Simulation summary

With LDA on r²SCAN+rVV10 geometries, we obtain for a short-circuited TiN(111)/HfO2(001)/TiN(111) capacitor with a polar Pca2_1 film and Ti-terminated electrodes (8 cation planes thick, rock-salt TiN strained to fit the film, abrupt single-domain model, polarization counted from cubic fluorite, with 1/2 O added for each outermost cation at its top interface) (remark: not checked against measurements; such voltages were far off in lab checks, mostly with the wrong sign) a (φ_n^top − φ_n^bottom)/e at zero displacement field of -0.21 V.
Calculations on a short-circuited IrO2(100)/Hf0.5Zr0.5O2(001)/IrO2(100) capacitor with a polar Pca2_1 film and O-terminated electrodes (8 cation planes thick, ordered alloy, rutile IrO2 strained to fit the film, abrupt single-domain model, polarization counted from cubic fluorite, with 1 O added for each outermost cation at its top interface) with RPBE on r²SCAN+rVV10 geometries (remark: not checked against measurements; carriers spilled into the film in r2SCAN+rVV10, so barriers and fields reflect a pinned band edge, not the interface; such voltages were far off in lab checks, mostly with the wrong sign) yield a (φ_n^top − φ_n^bottom)/e at zero displacement field of 1.74 V.